Computed values

| compound | system | theory | remark | impurity segregation energy at the most favourable site with respect to a substitutional lattice site in bulk IrAl (negative = exothermic) [eV] |
|---|---|---|---|---|
| IrAl(110)/O-terminated α-quartz SiO2(0001) coincidence interface with P substituted on Al sites | interfacial solute density of one atom per 1.27 nm², 10:6 surface cells in coincidence at 0°, SiO2 side strained by 1.4% and -0.6% | RPBE | not checked against measurements; an idealized interface, with no sites tried inside the SiO2; the partner has distorted | -2.46 |